{"compound": "orthorhombic NbMoTe3I", "space_group": "No. 59", "method": "r2SCAN+rVV10", "cell volume per atom [Å3/atom]": 26.8}
{"compound": "triclinic Mn11ScGe11O33(BO3)", "space_group": "No. 1", "method": "HSE06 hybrid DFT", "cell volume per atom [Å3/atom]": 11.9}
{"compound": "hexagonal LiSr4AsTe2Se", "space_group": "No. 194", "method": "r2SCAN+rVV10", "cell volume per atom [Å3/atom]": 30.9}
{"compound": "orthorhombic HgBe2Te3", "space_group": "No. 44", "method": "r2SCAN+rVV10", "cell volume per atom [Å3/atom]": 25.8}